Calculated properties

| crystal | theory | E(lowest non-altermagnetic order) − E(lowest altermagnetic order) [meV per magnetic atom] |
|---|---|---|
| zincochromite (Cr2ZnO4) | DFT-r2SCAN | -2.8 |